{"compound": "clean (110)-oriented RuAl surface", "system": "W atom (in F4W; bonded to 4 F, and to Ru of the surface) of reacted WF6 (split into F4W (on Al and Ru) and 2 × F (on Al and Ru)), coverage 1.00 per nm²", "method": "r2SCAN+rVV10", "remark": "other products may be lower", "min. W-F bond distance [Å]": 1.84, "length of the longest tungsten–fluorine bond [Å]": 2.01, "interatomic distance of the W-Ru bond (adsorbate to substrate) [Å]": 2.28, "height z (z = 0 at the top heavy atom of the adsorbate-free surface) [Å]": 2.2}
{"compound": "a-InGaZnO₄ (6.9 OH/nm²)", "system": "W atom (in F4HOW; bonded to 4 F and O, and to 2 O of the surface) of the adsorbed product of the step O-WF5* + H2O → O-WF4(OH)* + HF (earlier: WF6 binds at O-H and loses F as HF), coverage 0.86 per nm²", "method": "r2SCAN+rVV10", "remark": "one small patch, and a learned potential made the glass; the surface is metastable, as it has a lower form; the product may have lower forms", "min. W-F bond distance [Å]": 1.89, "length of the longest tungsten–fluorine bond [Å]": 1.93, "tungsten–oxygen bond length [Å]": 2.10, "smallest r(W–O) to a substrate atom [Å]": 1.80, "longest W–O bond length to the surface [Å]": 2.04, "height z (z = 0 at the top heavy atom of the adsorbate-free surface) [Å]": 0.0}
{"compound": "clean Si-Co-Si trilayer-terminated CoSi₂(111)", "system": "W atom (in F5W; bonded to 5 F, and to Co of the surface) of reacted WF6 (split into F5W (on Co and Si) and F (on Si)), coverage 0.91 per nm²", "method": "r2SCAN+rVV10", "remark": "other products may be lower", "min. W-F bond distance [Å]": 1.83, "length of the longest tungsten–fluorine bond [Å]": 2.32, "interatomic distance of the W-Co bond (adsorbate to substrate) [Å]": 2.27, "height z (z = 0 at the top heavy atom of the adsorbate-free surface) [Å]": 2.0}
{"compound": "clean (110)-oriented NiAl surface", "system": "W atom (in F5W; bonded to 5 F, and to Ni of the surface) of reacted WF6 (split into F5W (on Al and Ni) and F (on Al)), coverage 1.08 per nm²", "method": "r2SCAN+rVV10", "remark": "other products may be lower", "min. W-F bond distance [Å]": 1.84, "length of the longest tungsten–fluorine bond [Å]": 2.12, "interatomic distance of the W-Ni bond (adsorbate to substrate) [Å]": 2.28, "height z (z = 0 at the top heavy atom of the adsorbate-free surface) [Å]": 2.1}